Simulation summary

Compound, System, Theory, Remark, "pre-reaction IR intensity summed over their stretching modes, with the field perpendicular to the surface [km/mol]"
α-cristobalite SiO2(101) with 4.9 single silanols per nm², "those unreacted O-H bonds that were held in place (5 per cell) around the step O-SiMe3* + GaMe3 → O-GaMe2* + SiMe4 (earlier: SiMe3(NMe2) binds at O-H and loses NMe2 as HNMe2), 1.6 nm² cell", finite-field PBEsol, not checked against measurements; each bond is taken as a local mode, 32